With r2SCAN, we obtain for thallium(I) hexafluorosilicate (Fm-3m, #225) an electron effective mass of 0.55 m_e. Calculations on Ge2In3La3Ru (P-62m, #189) with r2SCAN yield an interband ε2 (3 eV) of 20 and an interband ε2 (5 eV) of 7.0. Calculations on Ga8RhSc2 (P4/mmm, #123) with r2SCAN yield an electrons per atom (filled shells, Sc 3d) of 2.1, a band centre from the Fermi level (filled shells, Sc 3d) of -2.38 eV, an electrons per atom (filled shells, Rh 4d) of 8.4, a band centre from the Fermi level (filled shells, Rh 4d) of -3.37 eV, an electrons per atom (filled shells, Ga 4s) of 1.1 and a band centre from the Fermi level (filled shells, Ga 4s) of -6.74 eV. With r2SCAN, we obtain for SrIrZnSn (R3m) a unscreened plasma energy of free electrons of 3.78 eV, a least unscreened plasma energy over polarisations of 1.92 eV, a lowest plasmon of 12.28 eV, a plasmonic quality −ε1/ε2 at 633 nm of 0.77, a sunlight absorbed by an opaque piece of 42 % and a daylight through a 10 nm film of 40 %. Calculations on Nb2Ni3Si Laves phase with r2SCAN yield an interband ε2 (3 eV) of 16 and an interband ε2 (5 eV) of 9.1. With r²SCAN+rVV10, we obtain for C8H13NO2 (P21, #4) a shear modulus of 5.6 GPa, a Young's modulus of 14.3 GPa, a Poisson ratio of 0.29, a density of 1.30 g/cm³, a hydrostatic bulk modulus of 10.8 GPa and a universal anisotropy index of 2.3. Calculations on PdTeY2 (R-3m, #166) with r²SCAN+rVV10 yield a states at Fermi level with spin-orbit coupling of 0.64 per eV per atom. Calculations on Cl12Mg5Zn (C2/m, #12) with r²SCAN+rVV10 yield an electron mass within layers of 0.93 m_e, an electron density of states mass of 1.0 m_e, an effective density of conduction states at 300 K of 2.5e+19 per cm³, a distance to the next conduction band of 1.12 eV, a hole mass of 3.6 m_e and a hole mass within layers of 8.7 m_e.